Calculated properties

Crystal; Space group; Case; Functional; Remark; Result
glassy Sc2O3; -; one Ar atom, static, min.-energy site, 1 cell, d(center–nearest atom) = 2.34 Å in pristine glass, min. contact d(Ar···Sc) = 2.56 Å; r2SCAN+rVV10; a learned potential made the glass; "q_Bader(Ar) -0.05 e; maximum atomic displacement of the glass 0.40 Å; glass-network distortion energy ΔE_dist 0.48 eV"
orthorhombic Ni2Si; Pnma; argon diffusing interstitially, kick-out ground state (Ar substituting for Si, the Si ejected), highest-energy transition state for diffusion along [010], 5 Ni and 3 Si neighbours of Ar, Ni atoms pushed off their sites; DFT (r2SCAN); -; "Ar Bader charge -0.23 e; volume of the Ar atom's Bader basin 12.8 Å^3"
glassy MgSiO3; -; one Ar atom, at one cell's bottleneck, in a ring of 3 Mg, 3 Si and 6 O atoms, centred 2.03 Å from the nearest atom of the undisturbed glass, closest contact Ar to O 2.45 Å, at the transition state; r2SCAN+rVV10; "a learned potential made the glass; bonds of the glass change; one of the path's saddles is unconfirmed, so the barrier may be too low; a lower path may be missing"; "q_Bader(Ar) -0.05 e; maximum atomic displacement of the glass 1.05 Å; glass-network distortion energy ΔE_dist 1.55 eV"